We ran r2SCAN+rVV10 on Mn1 S10 Ta4 [R3m] and found that its formation energy is -1.1 eV/atom.